Calculated properties

HSEsol run on NbPt4 [I4/m, No. 87] finished: calculated band gap = 0.0 eV
r2SCAN+SOC run on Ti3Pd [Pm-3n] finished: volume = 16 Å³ per atom